{"compound": "F-decorated V_O near the interface between Al2O3 and GaN(0001)", "system": "1.1 Å into the amorphous Al2O3 from interface 1, the Ga face, (0001), of GaN against Al2O3", "method": "r²SCAN", "remark": "one site in one model; includes a wider rearrangement of the stack; a lower structure may be missing; not checked against measurements", "ΔE(passivation) with F2 molecules as the source or sink of atoms, for εF at midgap in GaN (negative values exothermic) [eV]": -5.05, "energy of passivation by HF with release of 1/2 H2 (exothermic if negative), Fermi level at mid-gap of GaN [eV]": -2.23}
{"compound": "complex of one oxygen vacancy and 2 fluorine atoms near the a-HfO2/a-SiO2 interface", "system": "2.7 Å into the amorphous HfO2 from interface 1", "method": "r²SCAN", "remark": "one site in one model; includes a wider rearrangement of the stack; a lower structure may be missing; not checked against measurements", "reaction energy for defect passivation using F2 molecules as source or sink of atoms, Fermi level at the middle of the amorphous HfO2 band gap (exothermic negative) [eV]": -8.56, "passivation energy by reaction with 2 HF molecules and release of H2, negative if exothermic, Fermi level at midgap of amorphous HfO2 [eV]": -2.93}